Calculated properties

Compound, Symmetry, System, Functional, Remark, ΔHf [eV per atom]
Fe3Pt12Cu, P4/mmm, -, r2SCAN+rVV10, not the ground state, -0.25
TiCuFeAl, F-43m, -, hybrid DFT (HSE06), -, 0.00
CaSnS2, P4/nmm, started as Pmn21, DFT (PBEsol), -, -1.31
MgCu2SiTe4, I-42m, -, DFT-LDA, doubtful: it includes the strain energy of another functional's geometry, -0.22
Ti3VAl2N2, P-3m1, P-3m1 order with 17% unlike pairs, MACE-MPA-0 (machine-learned potential), -, -1.08
Cd3SbI3, Pm, -, MS-PBEl, -, -0.43
ZrPt2Ge3, I4/mmm, -, DFT (r2SCAN), -, -0.53
Sc2MnAgC, P4/mmm, -, SOGGA, not the ground state; doubtful: it includes the strain energy of another functional's geometry, -0.32
Fe4MnPdPt4Ni2, P4mm, -, DFT (PBEsol), -, -0.11
TiCoGe, Pnma, -, DFT (r2SCAN), -, -0.58
Zr2GeC MAX phase, P63/mmc, -, DFT-LDA, doubtful: it includes the strain energy of another functional's geometry, -0.91
Ge3Si4C3, R3m, -, DFT (r2SCAN), -, 0.45
C8H4Sb2, P21/c, -, r2SCAN+D3(BJ), -, 0.45
SnNb2O6, C2/c, -, r2SCAN+rVV10, -, -2.69
Pt4PdNi5, P4/mmm, -, DFT-LDA, -, -0.05
CdScBi, P4/nmm, -, WC, doubtful: it includes the strain energy of another functional's geometry, -0.38
NbRu2Pt, P4/mmm, -, optB88-vdW, doubtful: it includes the strain energy of another functional's geometry, -0.40
NaAg6Sn2, P4/mmm, -, DFT (PBEsol), -, 0.00
Ag12CuIn3, P4/mmm, -, DFT (r2SCAN), -, -0.01
Nb2Ir5Mn, Amm2, -, DFT (PBEsol), -, -0.54
Rb3Na3Cd6AsP5, P31m, -, hybrid DFT (HSE06), -, -0.37
NiSeTe, P213, -, AM05, doubtful: it includes the strain energy of another functional's geometry, -0.15
IrCo8, I4/mmm, -, PET-OMat-S (machine-learned potential), -, 0.03
Y3In3Se2S4, P1, -, SOGGA, -, -1.32